Compound & System & Method & Remark & E^f at E$_{F}$ of the metal electrode, vs. N$_{2}$ molecules [eV] \\
\hline
nitrogen vacancy in a TiN(001)/m-HfO$_{2}$(010)/TiN(001) electrode stack & within the electrode, d = 4.2 Å from interface 1, site with 6 Ti bonds, 9.4×10¹³ cm^-2 & DFT (PBEsol) & one site in one model; not checked against measurements & 2.59 \\